DFT results

Crystal  Symmetry  Method  Remark  Result
InCu$_3$  P$\bar{6}$m2  r2SCAN+SOC  -  average volume per atom 14.5 Å3/atom
AuGaTe2  I-42d  mBJ  -  calculated band-gap energy 0.16 eV
ordered Mg$_{0.5}$Cd$_{0.5}$PtIn  P$\bar{4}$m2  HSEsol  -  calculated band-gap energy 0.00 eV
Nb$_4$Au  C2/m  r2SCAN meta-GGA  -  lowest zone-center optical phonon frequency (negative if imaginary) 60.17 1/cm
MgSc$_2$Ti  P4/mmm  MACE-MPA-0 (machine-learned potential)  doubtful: it relaxed to a cell whose proportions differ from the given one's by over 8%; without LO-TO splitting  highest optical phonon frequency at Γ 217 1/cm
ScCuIn  P6$_3$/mmc  GGA-PBEsol  without LO-TO splitting  highest optical phonon frequency at Γ 260 1/cm
MnCr$_2$Se$_4$  P$\bar{1}$  SCAN+rVV10  doubtful: it includes the strain energy of another functional's geometry  ΔE$_f$ -0.79 eV/atom
SnSi$_3$CGe$_3$  P3m1  SCAN  doubtful: it includes the strain energy of another functional's geometry  ΔE$_f$ 0.23 eV/atom